Simulation summary

Within harmonic transition-state theory on r2SCAN+rVV10//rev-vdW-DF2, the reaction CH3C(C)CHC(CH3)CHO* + O* → CH3C(C)CC(CH3)CHO* + OH* on Ru(10-11) (remark: the same calculation in rev-vdW-DF2 missed its lab check on barriers) is found to have a log10 of the forward rate constant in s⁻¹ (200 °C, per site at unit coverages) of -6.5, a log10 of the forward rate constant in s⁻¹ (300 °C, per site at unit coverages) of -2.8, a log10 of the forward rate constant in s⁻¹ (400 °C, per site at unit coverages) of -0.2 and a log10 of the backward rate constant in s⁻¹ (300 °C, per site at unit coverages) of -1.6. Within harmonic transition-state theory on RPBE//rev-vdW-DF2, the elementary step Mo(CO)6* → Mo(CO)5* + CO* on Mo(110) at an O precoverage of 11.4 nm⁻² (lateral cell area: 1.75 nm²) (remark: the layer rearranges into a higher form than its reference, and a lower one may exist; the layer has a lower arrangement that the search missed; may be too fast, as any rise to the separated fragments isn't counted; the reactant is unbound in this method, so this means little) is found to have a log10 of the forward rate constant in s⁻¹ (200 °C) of 6.6, a log10 of the forward rate constant in s⁻¹ (300 °C) of 7.6 and a log10 of the forward rate constant in s⁻¹ (400 °C) of 8.3.